Calculated properties

We ran the Bethe-Salpeter equation (on r2SCAN's bands) on TeO2 (space group Cmc21) and found that its BSE binding energy of the lowest singlet exciton is 0.255 eV, its splitting between the lowest singlet and the lowest bright exciton is 0.000 meV, its energy spacing from the lowest singlet exciton (S_1) to the first nondark one is 0.000 meV, its total oscillator strength of the lowest bright exciton is 0.57 per nm³ and its lowest bright exciton oscillator strength for optimally polarised light is 1.7 per nm³. We ran the Bethe-Salpeter equation (on r2SCAN's bands) on KBeP3O9 (space group P212121, no. 19) and found that its BSE binding energy of the lowest singlet exciton is 1.349 eV, its E(S_1) − E(T_1) is 206.4 meV, its lowest bright exciton oscillator strength for optimally polarised light is 0.6 per nm³, its total oscillator strength of the lowest bright exciton is 0.19 per nm³, its energy spacing from the lowest singlet exciton (S_1) to the first nondark one is 0.000 meV and its splitting between the lowest singlet and the lowest bright exciton is 188 meV.